DFT results

[r2SCAN+rVV10] tetragonal Ta2Se (P4/nmm), Ag dopant on a Ta site (13-fold site), sublattice concentration 1/16: DOS within ~0.4 eV of EF = 0.438 states/eV per atom
[vdW-DF2] TiRh8, (110) film, about 11 Å thick ({100} on the underlying cubic axes), with Pd for the outermost Rh: calculated band gap = 0.00 eV
[r2SCAN meta-GGA] monoclinic CrPd3Au(001) surface (C2/c), d_slab = 9.0 Å (remark: not the ground state): DOS within ~0.2 eV of EF = 0.888 states/eV per atom, spin polarization P close to the Fermi level = 62.56 %, largest single-site spin moment (m_max) = 3.842 Bohr magnetons
[PET-OMat-S (machine-learned potential)] Pd6Ge2As (P-62m): elastic stiffness constant C44 = 63.83 GPa, ν (Hill average) = 0.395, aggregate compressional wave velocity VP = 4.325 km s⁻¹, isotropic aggregate VS = 1.800 km s⁻¹, θD from elastic constants = 243.0 K
[r2SCAN meta-GGA] orthorhombic EuBrI (Pnma), Cl dopant on a Br site, sublattice concentration 1/8: total spin moment ms of the cell = 56 Bohr magnetons, largest single-site spin moment (m_max) = 6.969 Bohr magnetons
[rMS-RPBEl] cubic HfFe4Pt (F-43m), Ti dopant on a Hf site, sublattice concentration 1/4 (remark: doubtful: it includes the strain energy of another functional's geometry): substitutional energy = 0.33 eV
[r2SCAN+SOC] orthorhombic HfTi2AlN(110) surface (Cmcm), d_slab = 6.0 Å: electron work function = 3.56 eV
[N12] trigonal Ni2CuIn2 (P-3m1): DOS within ~0.2 eV of EF = 0.545 states/eV per atom